First-principles data

Ni(acac) adsorbed on Al/Ni-terminated NiAl(110), acac: acetylacetonate | rev-vdW-DF2 | nearest surface Al distance from adsorbate Ni 2.36 Å | shortest nickel-nickel bond from adsorbate to surface 2.38 Å | nearest surface Al distance from adsorbate O 1.90 Å | length of the longest C-C bond within the adsorbed species 1.51 Å | length of the longest Ni-O bond within the adsorbed species 2.04 Å | length of the longest C-O bond within the adsorbed species 1.31 Å